| compound | symmetry | case | functional | remark | result |
|---|---|---|---|---|---|
| α-cristobalite SiO2(101) with 4.9 F atoms per nm² | - | ligand transfer F* + SiCl4 → Cl* + SiFCl3, which hands Cl to a top Si atom (originally bonded to 3 O and 1 F), 1.63 nm² slab cell | ωB97M-V//r²SCAN+rVV10 | not checked against measurements | adsorption energy before reaction (negative if bound) -0.39 eV; reaction energy (from the separated reactants to the separated products) -0.02 eV; reaction energy (from the separated reactants to the adsorbed products, before desorption) -0.42 eV; desorption energy of the gaseous product 0.40 eV |
| hydroxylated monoclinic ZrO2(-111) with 4.5 bridging OH/nm² | - | reaction (O)2Zr(C5H5)(NMe2)* + H2O → (O)2Zr(C5H5)(OH)* + HNMe2 (co-reactant's ligand exchange; following O-H* + ZrCp(NMe2)3 → O-Zr(C5H5)(NMe2)2* + HNMe2 and then O-H* + O-Zr(C5H5)(NMe2)2* → (O)2Zr(C5H5)(NMe2)* + HNMe2; the grafted Zr is bonded to three O of the surface), in-plane supercell area 1.33 nm² | transition-state theory on RPBE//r²SCAN+rVV10 | r2SCAN+rVV10 missed its lab check on barriers | log10 of the rate of crossing the barrier in s⁻¹ (from the gas at 1 Torr, per free site, 200 °C) 1.7; log10 of the rate of crossing the barrier in s⁻¹ (from the gas at 1 Torr, per free site, 300 °C) 1.8; log10 of the rate of crossing the barrier in s⁻¹ (from the gas at 1 Torr, per free site, 400 °C) 1.9; log10 of the rate constant of crossing the barrier in s⁻¹ (from the adsorbed state, 100 °C) 7.2; log10 of the rate constant of crossing the barrier in s⁻¹ (from the adsorbed state, 200 °C) 8.5; log10 of the rate constant of crossing the barrier in s⁻¹ (from the adsorbed state, 300 °C) 9.4 |
| MoP | #187 | H_i migration, slowest axis, which lies in the (001) plane, without tunneling correction | PBEsol + harmonic transition-state theory on rescaled r²SCAN geometries and vibrations | not checked against measurements | log10 of the diffusivity in m²/s (100 °C) -29.4; log10 of the diffusivity in m²/s (400 °C) -18.8; log10 of the diffusivity in m²/s (800 °C) -13.9; activation energy of diffusion (Arrhenius slope at 400 °C) 1.75 eV; log10 of the diffusion prefactor D0 in m²/s (400 °C) -5.7 |
| amorphous MoO3, OH coverage 4.1 nm⁻² (native MoOx model) | - | reaction O-H* + MoO2Cl2 → O-MoO2Cl* + HCl at a full inhibitor layer of (dimethylamino)trimethylsilane (bound by SiMe3(NMe2) + H* → SiC3H9* + C2H7N; 2.7 per nm²), A = 1.46 nm², P = 10 Pa | transition-state theory on r²SCAN+rVV10 | not checked against measurements; a surface atom is drawn up, over an unknown barrier; from a constrained structure, not a true saddle; one patch of a glass that a learned potential made; the products lie above the transition state; with estimated vibrations | log10 of the net rate per site in s⁻¹, ignoring competing reactions (250 °C) 0.9; log10 of the net rate per site in s⁻¹, ignoring competing reactions (400 °C) 0.5; log10 of the net rate per site in s⁻¹, ignoring competing reactions (550 °C) 0.2 |
| thermal ALD of Mo on Mo(110) from MoI4, then HI, then H2 | - | doses: 10 Pa for 2 s then 100 Pa for 10 s then 100 Pa for 10 s, with 5 s purges | a mean-field microkinetic model on RPBE//rev-vdW-DF2 (worse than guessing on published processes) | this model missed its lab check; no growth of Mo; that may be false, as this functional puts deposition too far uphill | net Mo growth per cycle (100 °C) 0.0055 atoms/nm² |
| cell of 16 MgO formula units in the NaCl structure with 1 Be substituting for Mg | - | (111) film clamped to the lattice of NbN, space group Cm, pseudocubic axes a ≤ b ≤ c, single domain at 0 K and fixed strain | r²SCAN+rVV10 with PBEsol's Born charges and ε∞ | this method missed its lab check; r2SCAN+rVV10 misses the rise in permittivity seen in real (Be,Mg)O films | lowest principal static permittivity 12.2; middle principal static permittivity 12.8; highest principal static permittivity 13.4 |
| Zn(C2H5)Cl* dissociation to Zn(C2H5)* + Cl* at the (111) surface of iridium | - | - | harmonic transition-state theory on r²SCAN+rVV10//rev-vdW-DF2 | the same calculation in rev-vdW-DF2 missed its lab check on barriers; a bond is so stretched that an adsorbate may be little more than its pieces | log10 of the forward rate constant in s⁻¹ (200 °C) 11.8; log10 of the forward rate constant in s⁻¹ (300 °C) 11.9; log10 of the forward rate constant in s⁻¹ (400 °C) 12.0 |
| two-atom system of uncharged S and Zr in free space | - | unrestricted formalism, lowest electronic state obtained | scalar-relativistic MP2 | unlike r2SCAN's | net number of unpaired spins (1.3 Å apart) 2; net number of unpaired spins (1.4 Å apart) 0.00; net number of unpaired spins (1.5 Å apart) 0.00; net number of unpaired spins (1.6 Å apart) 0.00; net number of unpaired spins (1.8 Å apart) 0.00; net number of unpaired spins (2 Å apart) 0.00 |